Relaxed structures from a DFT study of an N vacancy near the interface of SiO2 on GaN(1-100)

They can include metastable forms and reference structures, such as a clean host or a free molecule. Learned potentials proposed many of the starting structures, and made any amorphous part.

A periodic cell (Ga80H4N79O70Si35, charge +1), relaxed in HSE06:
268
Lattice="12.7344 0 0 0 10.3688 0 -0.7418 0.9081 25.2844" pbc="T T T"
N 10.891 4.703 0.428
Ga 10.9 2.729 0.6
N 4.57 4.833 0.646
Ga 1.388 8.048 0.607
N 1.455 10.038 0.612
Ga 1.399 2.796 0.696
N 7.71 4.615 0.715
N 1.392 4.749 0.682
Ga 10.929 7.936 0.657
Ga 7.731 8.017 0.707
N 10.847 9.89 0.654
Ga 4.587 2.877 0.812
Ga 4.544 8.053 0.805
N 4.614 10.009 0.839
Ga 7.725 2.698 0.946
N 7.69 9.985 0.918
Ga 12.513 0.241 1.501
Ga 12.478 5.427 1.475
N 12.505 2.19 1.583
Ga 9.336 5.366 1.551
Ga 2.964 5.482 1.601
N 9.34 7.314 1.635
N 12.546 7.379 1.597
Ga 9.341 0.213 1.726
Ga 2.98 0.282 1.697
N 2.976 2.233 1.695
N 9.398 2.158 1.731
Ga 6.164 5.426 1.661
N 2.913 7.423 1.681
N 6.151 7.369 1.697
Ga 6.14 0.268 1.843
N 6.107 2.207 1.843
Ga 12.505 2.828 3.418
N 2.966 4.814 3.447
N 9.343 4.78 3.43
N 12.501 4.791 3.36
Ga 12.528 8.012 3.428
N 12.522 9.976 3.386
Ga 9.365 2.826 3.521
Ga 2.962 2.858 3.508
N 6.145 4.806 3.507
Ga 2.936 8.029 3.505
Ga 6.151 8.003 3.528
Ga 9.346 7.976 3.469
N 9.346 9.934 3.535
N 2.96 9.986 3.511
Ga 6.143 2.856 3.611
N 6.141 9.953 3.621
Ga 1.348 5.434 4.343
Ga 10.941 5.426 4.346
Ga 10.957 0.229 4.382
Ga 1.347 0.255 4.374
N 1.351 2.212 4.388
N 10.955 2.186 4.416
Ga 4.541 5.448 4.407
Ga 7.761 5.428 4.393
N 1.351 7.386 4.425
N 4.532 7.393 4.438
N 7.757 7.373 4.429
N 10.953 7.376 4.398
Ga 7.764 0.233 4.456
Ga 4.534 0.252 4.462
N 4.531 2.208 4.468
N 7.77 2.193 4.455
Ga 1.358 2.843 6.217
Ga 10.932 2.838 6.231
N 1.361 4.8 6.208
N 7.751 4.797 6.242
N 10.934 4.796 6.208
Ga 10.949 8.019 6.233
N 1.364 9.982 6.225
N 10.946 9.973 6.234
Ga 4.549 2.849 6.274
Ga 7.76 2.842 6.269
N 4.55 4.804 6.256
Ga 1.367 8.027 6.253
Ga 4.54 8.027 6.271
Ga 7.75 8.021 6.258
N 4.539 9.977 6.287
N 7.751 9.972 6.287
Ga 2.948 5.442 7.144
Ga 9.349 5.436 7.143
Ga 12.512 5.439 7.14
N 2.945 2.206 7.155
N 6.158 2.208 7.172
N 9.35 2.205 7.188
N 12.511 2.202 7.157
Ga 6.155 5.441 7.157
N -0.203 7.389 7.215
N 2.945 7.393 7.22
N 6.141 7.391 7.18
N 9.359 7.387 7.161
Ga 2.943 10.618 7.166
Ga 6.144 10.619 7.168
Ga 9.356 10.618 7.157
Ga 12.523 10.614 7.157
Ga -0.242 2.849 8.965
Ga 2.965 2.842 8.964
Ga 6.163 2.86 8.989
Ga 9.332 2.852 9.015
N -0.223 4.809 9.008
N 2.948 4.803 9.005
N 6.153 4.814 9.009
N 9.346 4.803 8.99
Ga 6.139 8.034 9.009
Ga 9.359 8.04 8.981
N -0.207 9.978 9.004
N 2.951 9.981 9.007
N 6.137 9.983 9
N 9.346 9.994 9
Ga -0.191 8.032 9.056
Ga 2.958 8.037 9.064
N 1.356 2.192 9.842
N 4.566 2.198 9.87
N 10.927 2.222 9.942
Ga 7.765 5.433 9.92
Ga 10.91 5.443 9.93
Ga 1.367 5.483 9.866
Ga 4.549 5.466 9.906
N 7.761 7.386 9.869
Ga 1.377 10.581 9.941
Ga 4.547 10.603 9.925
Ga 7.73 10.648 9.88
Ga 10.939 10.63 9.908
N 7.733 2.235 9.961
N 4.545 7.413 9.999
N 10.944 7.393 9.954
N 1.397 7.398 10.109
Ga 1.349 2.812 11.605
Ga 4.576 2.875 11.649
Ga 7.77 8.076 11.647
O 1.292 4.817 11.699
N 4.553 4.831 11.719
N 7.712 10.02 11.688
N 10.947 9.996 11.734
Ga 7.708 2.864 11.815
Ga 10.921 2.873 11.765
N 7.797 4.806 11.777
N 10.888 4.823 11.782
Ga 10.942 8.051 11.762
N 1.395 9.962 11.788
N 4.518 9.983 11.761
Ga 4.568 8.036 11.86
Ga 1.427 8.029 12.025
N 2.942 2.289 12.486
N -0.166 2.201 12.622
N 9.333 2.182 12.648
Ga 6.178 5.433 12.622
N 6.252 7.378 12.617
Ga 9.317 10.617 12.6
Ga -0.316 5.447 12.742
N 9.32 7.457 12.651
Ga -0.209 10.573 12.708
Ga 6.128 10.581 12.694
N 6.079 2.188 12.757
Ga 9.32 5.476 12.812
Ga 2.964 10.666 12.757
Ga 3.067 5.3 12.94
N -0.241 7.361 12.888
N 3.097 7.317 13.133
H 9.364 2.463 13.627
Si 2.875 3.158 14.011
Si 0.035 2.868 14.234
O -0.191 4.448 14.221
O 6.123 4.503 14.176
O 6.088 9.568 14.211
O 9.174 9.806 14.195
Si 5.772 2.96 14.34
Si 6.38 8.001 14.268
Si 9.224 8.214 14.26
O -0.214 9.635 14.273
H 2.898 10.406 14.256
Si 12.156 8.1 14.514
O 9.5 5.059 14.577
O 1.553 2.62 14.76
O 4.214 2.77 14.786
Si 3.637 7.461 14.898
O 7.838 7.635 14.891
O 10.616 7.782 14.933
O 5.222 7.108 14.957
O 11.719 1.978 15.053
O 6.511 2.173 15.504
O 0.188 7.374 15.721
O 3.61 8.879 15.691
O 2.911 6.308 15.785
Si 9.367 4.71 16.146
O 7.916 4.089 16.427
Si 11.385 2.302 16.604
O 10.426 3.568 16.576
Si 7.244 2.705 16.843
O 8.214 1.469 17.12
O 10.744 1.025 17.341
O 0.045 2.677 17.301
O 9.556 5.859 17.257
Si 3.867 9.114 17.302
Si 2.797 6.325 17.437
Si 0.104 7.528 17.352
O 0.397 9.096 17.59
O 2.771 10.243 17.674
O 1.251 6.503 17.857
O 3.623 7.628 17.916
O 5.261 9.576 17.997
O 6.359 3.024 18.135
O 3.413 5.011 18.125
O 11.489 7.206 18.143
Si 9.348 1.08 18.166
Si 1.421 9.921 18.51
Si 10.106 6.522 18.62
Si 0.442 2.442 18.849
O 9.022 10.042 18.802
O 0.772 0.887 19.092
O 1.692 3.352 19.145
O 8.961 7.533 19.122
O 9.444 2.255 19.275
Si 3.117 3.991 19.362
O 4.206 2.821 19.453
Si 5.787 2.559 19.566
Si 5.627 9.835 19.587
O 1.851 8.923 19.677
O 6.073 1.001 19.79
O 11.971 2.914 19.787
Si 8.553 8.909 19.835
O 10.422 5.603 19.936
O 6.936 8.967 20.028
Si 10.589 2.392 20.418
O 4.303 9.59 20.507
O 6.445 3.361 20.811
O 3.079 4.721 20.789
Si 2.928 8.78 20.858
O 10.852 0.909 20.955
O 3.38 7.262 20.981
O 8.16 5.334 21.164
O 5.471 5.751 21.231
O 9.412 9.097 21.21
Si 9.758 5.08 21.329
O 10.075 3.496 21.468
Si 3.882 5.872 21.549
Si 6.707 4.76 21.574
O 12.05 9.003 21.779
Si 10.696 9.913 21.797
O 2.05 9.189 22.136
O 10.335 5.755 22.719
Si 0.573 9.31 22.792
O 3.487 5.762 23.125
O 0.301 10.892 23.126
O 6.729 4.681 23.195
O 10.511 10.423 23.312
O 8.203 11.04 23.843
O 2.62 0.892 23.863
O 5.418 11.067 23.904
O 8.272 6.623 23.973
Si 9.876 6.464 24.113
O 5.624 6.812 24.141
O 0.553 8.448 24.153
Si 9.736 1.034 24.294
Si 1.088 1.296 24.273
Si 6.904 5.864 24.27
O 10.082 2.595 24.377
O 0.784 2.857 24.381
Si 4.035 6.608 24.378
O 10.452 7.916 24.385
Si 4.023 1.3 24.514
O 3.468 8.083 24.531
H 7.024 8.729 24.478
Si 6.85 1.165 24.558
O 4.069 2.892 24.559
O 6.937 2.735 24.675
H 0.683 5.989 25.001

A periodic cell (Ga80H4N79O70Si35, net moment 1 μB), relaxed in HSE06:
268
Lattice="12.7344 0 0 0 10.3688 0 -0.7418 0.9081 25.2844" pbc="T T T"
N 10.899 4.702 0.423
Ga 10.909 2.728 0.598
N 4.576 4.833 0.641
Ga 1.396 8.044 0.609
N 10.857 9.889 0.647
N 1.466 10.035 0.608
Ga 1.409 2.793 0.696
N 7.717 4.613 0.712
N 1.401 4.745 0.68
Ga 10.938 7.934 0.656
Ga 7.74 8.016 0.703
Ga 4.596 2.876 0.811
Ga 4.553 8.052 0.807
N 4.624 10.008 0.833
Ga 7.734 2.696 0.944
N 7.7 9.985 0.911
Ga 12.523 0.237 1.502
Ga 12.488 5.423 1.479
N 12.514 2.187 1.578
Ga 9.345 5.363 1.552
Ga 2.971 5.478 1.605
N 9.347 7.311 1.628
N 12.554 7.376 1.593
Ga 9.351 0.211 1.723
Ga 2.99 0.279 1.698
N 2.986 2.23 1.691
N 9.407 2.156 1.725
Ga 6.171 5.424 1.662
N 2.922 7.42 1.678
N 6.16 7.367 1.691
Ga 6.149 0.266 1.84
N 6.117 2.205 1.837
Ga 12.516 2.821 3.419
N 2.976 4.808 3.444
N 9.358 4.774 3.424
N 12.513 4.784 3.357
Ga 12.538 8.004 3.429
N 12.533 9.969 3.378
Ga 9.377 2.821 3.52
Ga 2.972 2.851 3.509
N 6.154 4.801 3.503
Ga 2.946 8.022 3.507
Ga 6.161 7.997 3.528
Ga 9.357 7.969 3.467
N 9.357 9.928 3.524
N 2.971 9.979 3.504
Ga 6.153 2.851 3.61
N 6.152 9.947 3.613
Ga 1.358 0.246 4.375
Ga 10.968 0.221 4.381
N 1.361 2.202 4.382
N 7.78 2.186 4.444
N 10.965 2.179 4.409
Ga 1.359 5.425 4.352
Ga 4.548 5.44 4.414
Ga 7.775 5.421 4.39
Ga 10.957 5.417 4.356
N 1.362 7.377 4.418
N 4.543 7.385 4.431
N 7.768 7.365 4.419
N 10.962 7.367 4.388
Ga 4.544 0.245 4.462
Ga 7.775 0.226 4.451
N 4.542 2.201 4.461
Ga 1.369 2.83 6.22
Ga 10.945 2.829 6.233
N 1.375 4.785 6.204
N 7.77 4.785 6.228
N 10.957 4.785 6.212
Ga 10.964 8.003 6.231
N 1.375 9.969 6.215
N 10.957 9.959 6.222
Ga 4.557 2.841 6.277
Ga 7.772 2.83 6.266
N 4.557 4.795 6.255
Ga 1.379 8.012 6.255
Ga 4.55 8.014 6.273
Ga 7.764 8.009 6.255
N 4.551 9.965 6.277
N 7.765 9.961 6.273
N 2.957 2.19 7.146
N 12.52 2.188 7.147
Ga 6.174 5.429 7.146
Ga 9.367 5.42 7.145
N 6.17 2.196 7.161
N 9.36 2.19 7.176
Ga -0.191 5.421 7.176
Ga 2.946 5.425 7.169
N -0.194 7.371 7.197
N 2.959 7.377 7.211
N 6.156 7.379 7.167
N 9.371 7.372 7.15
Ga -0.2 10.6 7.157
Ga 2.954 10.603 7.166
Ga 6.158 10.607 7.159
Ga 9.369 10.603 7.152
Ga -0.22 2.837 8.967
Ga 2.964 2.828 8.969
Ga 6.173 2.847 8.985
Ga 9.344 2.832 9.011
N -0.172 4.793 9.032
N 2.962 4.784 9.014
N 6.189 4.8 8.983
N 9.366 4.781 8.984
Ga -0.171 7.997 9.047
Ga 6.153 8.022 9.003
Ga 9.377 8.016 8.978
N -0.199 9.948 8.984
N 2.969 9.956 8.993
N 6.157 9.971 8.982
N 9.357 9.971 8.985
Ga 2.96 8.006 9.069
N 1.364 2.141 9.818
N 4.577 2.192 9.857
N 10.934 2.19 9.922
Ga 4.585 5.45 9.872
Ga 7.787 5.413 9.923
Ga 10.946 5.404 9.928
N 7.776 7.367 9.859
N 10.956 7.356 9.935
Ga 1.386 10.556 9.928
Ga 4.562 10.603 9.899
Ga 7.746 10.632 9.872
Ga 10.956 10.598 9.895
N 7.742 2.219 9.953
N 4.568 7.404 9.992
Ga 1.426 5.407 10.101
N 1.39 7.387 10.081
Ga 1.277 2.896 11.566
Ga 4.547 2.866 11.649
Ga 7.794 8.054 11.639
N 4.628 4.811 11.673
N 10.958 9.933 11.708
N 4.551 10.012 11.727
N 7.73 9.999 11.675
Ga 7.705 2.849 11.814
Ga 10.922 2.832 11.751
N 7.808 4.788 11.781
N 10.885 4.782 11.776
Ga 10.975 7.988 11.751
N 1.407 9.925 11.76
Ga 4.613 8.086 11.852
Ga 1.456 8 12.007
N 2.892 2.292 12.44
Ga 3.022 5.591 12.461
N -0.203 2.103 12.597
N 9.327 2.145 12.631
Ga 6.188 5.42 12.64
N 6.28 7.37 12.615
N 9.342 7.425 12.639
Ga 9.342 10.581 12.582
N 6.074 2.183 12.747
Ga -0.245 5.318 12.709
Ga -0.196 10.51 12.676
Ga 6.147 10.587 12.676
Ga 2.961 10.664 12.704
Ga 9.341 5.447 12.807
N -0.204 7.266 12.875
N 3.177 7.481 13.138
H 9.375 2.419 13.612
O 2.552 4.576 13.863
Si 2.789 3.009 14.034
Si -0.005 2.74 14.211
O -0.273 4.317 14.204
O 6.076 4.481 14.185
Si 9.259 8.182 14.244
O -0.185 9.552 14.235
O 6.136 9.572 14.192
O 9.227 9.775 14.182
H 2.96 10.416 14.207
Si 5.725 2.937 14.33
Si 6.414 8.002 14.261
Si 12.188 8.02 14.493
O 9.458 5.044 14.583
O 1.485 2.366 14.742
O 4.177 2.658 14.746
Si 3.686 7.509 14.897
O 7.87 7.628 14.887
O 10.642 7.721 14.915
O 11.642 1.899 15.048
O 5.266 7.123 14.973
O 6.497 2.186 15.504
O 0.197 7.337 15.74
O 3.697 8.933 15.707
O 2.933 6.423 15.831
Si 9.346 4.707 16.149
O 7.886 4.122 16.472
Si 11.351 2.284 16.587
O 10.38 3.54 16.573
Si 7.222 2.72 16.839
O 8.211 1.495 17.116
O 0.016 2.694 17.262
O 9.584 5.858 17.257
Si 3.904 9.158 17.312
O 10.737 1.024 17.38
Si 0.122 7.543 17.358
Si 2.825 6.393 17.461
O 0.419 9.118 17.571
O 2.797 10.281 17.684
O 1.277 6.549 17.904
O 3.644 7.694 17.971
O 5.291 9.626 18.024
O 6.33 3 18.137
Si 9.328 1.097 18.173
O 3.44 5.072 18.152
O 11.502 7.235 18.157
Si 1.434 9.956 18.492
Si 10.119 6.538 18.614
Si 0.433 2.477 18.805
O 8.984 10.059 18.804
O 0.782 0.929 19.059
O 1.672 3.41 19.091
O 8.965 7.545 19.113
O 9.422 2.262 19.294
Si 3.108 4.018 19.347
O 4.177 2.826 19.442
Si 5.758 2.565 19.571
Si 5.632 9.848 19.618
O 1.836 8.979 19.689
O 11.964 2.933 19.759
Si 8.551 8.915 19.836
O 6.055 1.016 19.853
O 10.423 5.62 19.937
O 6.938 8.973 20.059
Si 10.594 2.404 20.407
O 4.307 9.576 20.529
O 6.415 3.391 20.802
O 3.079 4.706 20.799
O 10.873 0.922 20.946
Si 2.918 8.782 20.851
O 3.338 7.25 20.954
O 8.158 5.338 21.164
O 5.463 5.782 21.234
O 9.427 9.107 21.201
Si 9.758 5.089 21.324
O 10.088 3.507 21.464
Si 3.869 5.878 21.541
Si 6.695 4.781 21.569
O 12.058 9.007 21.775
Si 10.709 9.924 21.786
O 2.057 9.173 22.149
O 10.337 5.761 22.715
Si 0.578 9.306 22.794
O 3.484 5.777 23.121
O 0.311 10.888 23.126
O 6.719 4.689 23.19
O 10.52 10.432 23.301
O 8.212 11.042 23.837
O 2.63 0.894 23.857
O 5.428 11.07 23.898
O 8.275 6.619 23.969
Si 9.88 6.465 24.112
O 5.628 6.817 24.142
O 0.55 8.444 24.154
Si 9.745 1.035 24.29
Si 1.099 1.293 24.272
Si 6.905 5.865 24.27
O 10.09 2.597 24.372
O 0.793 2.855 24.378
Si 4.039 6.612 24.378
O 10.451 7.92 24.379
Si 4.032 1.3 24.511
O 3.474 8.088 24.53
H 7.033 8.732 24.473
Si 6.86 1.167 24.554
O 4.077 2.892 24.555
O 6.948 2.738 24.669
H 0.691 5.988 25

A periodic cell (Ga80H4N79O70Si35, charge -1), relaxed in HSE06:
268
Lattice="12.7344 0 0 0 10.3688 0 -0.7418 0.9081 25.2844" pbc="T T T"
N 10.898 4.715 0.421
Ga 10.91 2.74 0.601
N 4.578 4.85 0.642
Ga 1.396 8.06 0.612
N 10.856 9.902 0.65
N 1.466 10.051 0.607
Ga 1.409 2.809 0.7
N 7.718 4.63 0.71
N 1.401 4.761 0.679
Ga 10.938 7.947 0.657
Ga 7.741 8.032 0.704
Ga 4.597 2.893 0.816
Ga 4.552 8.067 0.807
N 4.624 10.024 0.831
N 7.7 10.002 0.91
Ga 7.735 2.714 0.95
Ga 12.524 0.253 1.508
Ga 12.489 5.438 1.484
N 12.515 2.203 1.58
Ga 9.347 5.378 1.557
Ga 2.971 5.494 1.609
N 9.347 7.327 1.625
N 12.554 7.391 1.591
Ga 9.352 0.227 1.728
Ga 2.99 0.296 1.701
N 2.986 2.247 1.692
N 9.409 2.172 1.726
Ga 6.172 5.442 1.665
N 2.923 7.437 1.675
N 6.161 7.385 1.687
Ga 6.149 0.282 1.843
N 6.117 2.221 1.838
Ga 12.518 2.838 3.426
N 2.978 4.825 3.441
N 9.364 4.79 3.423
N 12.516 4.801 3.355
Ga 12.54 8.021 3.431
N 12.535 9.987 3.377
Ga 9.38 2.837 3.526
Ga 2.973 2.869 3.516
N 6.16 4.817 3.497
Ga 2.949 8.04 3.509
Ga 6.163 8.015 3.529
Ga 9.359 7.985 3.469
N 9.359 9.944 3.524
N 2.973 9.997 3.502
Ga 6.154 2.867 3.616
N 6.154 9.964 3.611
Ga 10.97 0.238 4.389
Ga 1.36 0.264 4.383
N 1.363 2.221 4.383
N 7.782 2.201 4.443
N 10.968 2.196 4.411
Ga 1.361 5.444 4.359
Ga 7.78 5.436 4.392
Ga 10.963 5.432 4.366
Ga 4.554 5.457 4.413
N 1.365 7.396 4.412
N 4.548 7.403 4.422
N 7.77 7.381 4.413
N 10.963 7.383 4.381
Ga 7.777 0.242 4.457
Ga 4.546 0.263 4.468
N 4.543 2.218 4.462
Ga 10.951 2.846 6.246
Ga 1.372 2.852 6.231
N 1.382 4.806 6.199
N 4.571 4.811 6.239
N 7.779 4.798 6.22
N 10.97 4.801 6.215
Ga 10.966 8.018 6.231
N 1.377 9.988 6.214
N 10.961 9.975 6.22
Ga 7.776 2.845 6.273
Ga 4.557 2.858 6.287
Ga 1.382 8.03 6.258
Ga 4.555 8.031 6.272
Ga 7.768 8.023 6.259
N 4.554 9.982 6.275
N 7.768 9.975 6.271
Ga 6.183 5.441 7.146
N 9.373 7.383 7.143
Ga -0.197 0.257 7.165
N -0.209 2.212 7.154
N 2.957 2.209 7.151
N 6.173 2.209 7.159
N 9.363 2.2 7.175
Ga -0.175 5.435 7.205
Ga 2.961 5.442 7.165
Ga 9.376 5.43 7.15
N -0.194 7.388 7.178
N 2.968 7.397 7.197
N 6.161 7.393 7.16
Ga 2.956 10.625 7.174
Ga 6.161 10.621 7.166
Ga 9.373 10.614 7.16
Ga 2.955 2.845 8.991
Ga 9.35 2.837 9.022
Ga -0.205 2.864 8.993
Ga 6.174 2.858 8.993
N 3.001 4.795 8.979
N 6.209 4.809 8.969
N 9.379 4.784 8.974
Ga -0.176 8.023 9.031
Ga 6.156 8.03 9.008
Ga 9.383 8.017 8.982
N -0.199 9.975 8.979
N 2.974 9.987 8.991
N 6.161 9.98 8.981
N 9.358 9.974 8.982
N -0.125 4.818 9.055
Ga 2.967 8.04 9.061
N 1.362 2.164 9.853
N 4.58 2.201 9.857
N 10.936 2.186 9.923
Ga 7.802 5.411 9.925
Ga 10.97 5.393 9.937
Ga 4.605 5.454 9.874
N 10.961 7.349 9.914
N 7.779 7.368 9.853
Ga 1.387 10.576 9.95
Ga 4.566 10.618 9.907
Ga 7.75 10.634 9.88
Ga 10.959 10.597 9.903
N 7.743 2.221 9.954
N 4.573 7.418 9.987
N 1.381 7.465 10.02
Ga 1.546 5.504 10.152
Ga 1.18 2.963 11.611
Ga 7.801 8.048 11.638
Ga 4.529 2.875 11.654
N 4.671 4.805 11.667
Ga 10.999 7.933 11.745
N 10.955 9.888 11.698
N 4.549 10.025 11.731
N 7.728 9.993 11.679
Ga 7.693 2.848 11.823
Ga 10.908 2.807 11.766
N 7.808 4.784 11.773
N 10.846 4.751 11.764
N 1.413 9.908 11.767
Ga 4.611 8.095 11.863
Ga 1.466 7.969 11.992
Ga 2.984 5.62 12.309
N 2.859 2.314 12.425
N -0.255 2.014 12.633
N 9.305 2.117 12.637
Ga -0.163 5.126 12.63
Ga 6.197 5.422 12.637
N 6.287 7.376 12.615
N 9.347 7.404 12.625
Ga 9.351 10.553 12.582
Ga -0.203 10.454 12.686
Ga 6.142 10.591 12.684
Ga 2.945 10.691 12.707
N 6.059 2.184 12.762
Ga 9.351 5.424 12.799
N -0.178 7.158 12.837
N 3.201 7.492 13.145
H 9.358 2.392 13.617
O 2.478 4.641 13.76
Si 2.748 3.084 13.99
Si -0.049 2.693 14.225
O 12.305 4.245 14.223
O 6.137 4.491 14.193
Si 9.283 8.148 14.232
O -0.163 9.445 14.214
O 6.155 9.573 14.2
O 9.271 9.743 14.185
H 2.985 10.454 14.214
Si 5.708 2.968 14.331
Si 6.43 8.001 14.26
Si 12.21 7.908 14.447
O 9.375 5.034 14.585
O 1.473 2.424 14.74
O 4.142 2.781 14.724
Si 3.701 7.484 14.878
O 7.886 7.625 14.886
O 10.658 7.646 14.891
O 5.289 7.126 14.986
O 11.672 1.794 15.104
O 6.427 2.196 15.535
O 0.207 7.253 15.724
O 3.69 8.903 15.714
O 2.97 6.388 15.835
Si 9.307 4.683 16.142
O 10.316 3.481 16.525
O 7.846 4.124 16.522
Si 11.324 2.257 16.598
Si 7.177 2.719 16.857
O 8.17 1.493 17.138
O -0.043 2.731 17.3
O 9.592 5.818 17.263
Si 0.133 7.494 17.33
Si 3.904 9.129 17.31
O 10.711 1.013 17.423
Si 2.841 6.364 17.457
O 0.432 9.073 17.538
O 2.801 10.255 17.693
O 1.292 6.516 17.9
O 3.648 7.669 17.986
O 5.289 9.606 18.029
O 11.517 7.201 18.149
Si 9.294 1.108 18.192
O 6.293 2.987 18.167
O 3.443 5.043 18.172
Si 1.422 9.927 18.47
Si 10.124 6.523 18.602
Si 0.411 2.459 18.818
O 8.944 10.082 18.847
O 0.75 0.9 19.019
O 1.666 3.371 19.108
O 8.981 7.553 19.093
O 9.404 2.286 19.302
Si 3.094 3.996 19.366
O 4.16 2.803 19.5
Si 5.742 2.542 19.602
Si 5.625 9.825 19.622
O 1.811 8.966 19.687
O 11.968 2.905 19.813
Si 8.541 8.901 19.843
O 6.048 0.992 19.876
O 10.412 5.619 19.942
O 6.925 8.94 20.069
Si 10.571 2.402 20.422
O 4.294 9.558 20.527
O 6.411 3.371 20.829
O 3.047 4.699 20.814
Si 2.899 8.774 20.845
O 10.818 0.913 20.958
O 3.314 7.242 20.964
O 8.141 5.34 21.163
O 5.441 5.763 21.23
O 9.414 9.076 21.216
Si 9.743 5.092 21.326
O 10.069 3.51 21.478
Si 3.848 5.87 21.546
Si 6.682 4.774 21.574
O 12.049 9.017 21.779
Si 10.687 9.914 21.797
O 2.046 9.185 22.143
O 10.326 5.768 22.714
Si 0.571 9.322 22.794
O 3.478 5.779 23.13
O 0.308 10.906 23.125
O 6.712 4.7 23.195
O 10.513 10.428 23.312
O 8.211 11.063 23.836
O 2.629 0.911 23.854
O 5.428 11.092 23.898
O 8.271 6.633 23.963
Si 9.876 6.475 24.113
O 5.626 6.83 24.134
O 0.546 8.462 24.155
Si 9.745 1.046 24.295
Si 1.097 1.309 24.273
Si 6.903 5.88 24.271
O 10.095 2.607 24.372
O 0.793 2.87 24.378
Si 4.037 6.625 24.379
O 10.447 7.929 24.377
Si 4.03 1.318 24.512
O 3.475 8.102 24.526
H 7.032 8.751 24.472
Si 6.86 1.186 24.557
O 4.074 2.91 24.556
O 6.95 2.756 24.673
H 0.691 6.004 24.999
